Computed values

At the evGW0@PBEsol level, Al5As2Sb3 (Imm2) shows a computed band gap of 1.42 eV. According to HSE06 hybrid DFT, CrB-type calcium monosilicide (-1% [100] uniaxial strain) has a computed band gap of 0.00 eV. According to HSE06 hybrid DFT, orthorhombic Ba4Pt2ZnCuSb4 (Imm2) has a density of states within about 0.4 eV of the Fermi level of 0.134 states/eV per atom. According to HSE12, Mg2ZnS2Se (Cmc21) has a computed band gap of 4.13 eV.